ordered Ba₀.₅Ca₀.₅ZrO₃ (P4/mmm, tetragonal), at the lattice parameters of BaSrZr₂O₆; DFT-PBEsol; lowest Γ-point phonon frequency excluding acoustic modes (imaginary reported as negative) -147.3 cm-1
YZrPt4 (F-43m), at 15 GPa; r2SCAN+rVV10; DOS within ~0.2 eV of E_F 0.554 states/eV per atom
NbTaO₅ (Pm, monoclinic), ε_biax = -1.5% in the (001) plane; DFT-PBEsol; average electron effective mass 0.72 mₑ
ordered Co₃Ge₀.₅Si₀.₅ (P4/mmm, tetragonal); PET-OMat-S (machine-learned potential); G_VRH 58.69 GPa; E_Hill 157.7 GPa; elastic stiffness coefficient c11 199.0 GPa; elastic stiffness coefficient c12 145.6 GPa; elastic stiffness coefficient c13 154.7 GPa; elastic stiffness coefficient c33 199.4 GPa